cubic gallium monophosphide in F4̄3m, arsenic on the gallium sublattice at the Ga-core Lomer dislocation, Burgers vector 1/2⟨110⟩, line along ⟨110⟩, glide plane (001), core structure: 5/7 ring, one defect per 15.4 Å of line | DFT (r2SCAN) (remark: the crystal between the cell's cores is strongly sheared) | d_min(As–X) in bulk, X = any neighboring atom, charge state +1 2.44 Å | q_Löwdin(As), bulk, defect charge +1 0.32 e | m_Hirshfeld(As) in the bulk, q = +1 0.10 μB